Calculated properties

## cubic GaAlW3O12 (space group P213), face: (1 1 1)
DFT-r2SCAN results
remark: with most of the surface rearranged
contribution of {111} to the surface area of the equilibrium crystal shape (ECS): 0.0 %

## rock-salt TaC, face: (1 1 1)
DFT-r2SCAN results
contribution of {111} to the surface area of the equilibrium crystal shape (ECS): 0.0 %